Simulation summary

Crystal & Symmetry & Theory & Remark & Hole effective mass m_h* harmonically averaged over directions [m_e] \\
\hline
orthorhombic SnGe3Si6 & Imm2, orthorhombic & r²SCAN & doubtful: the gap is so narrow that the bands may be inverted & 0.173 \\
monoclinic TaCu3SeS2Te & Cm, monoclinic & r2SCAN+D3(BJ) & - & 0.587 \\